Computed values

At the r²SCAN level, the (010) surface of Ag2O3 (Fdd2) (ending in O over Ag) shows a surface energy γ of 1.25 J m⁻².